Computed values

Compound & Symmetry & Method & Formation energy per atom [eV/atom] \\
\hline
tetragonal Zr$_2$Pt$_{12}$CuAg & No. 139 & PET-OMAD-S (machine-learned potential) & -0.57 \\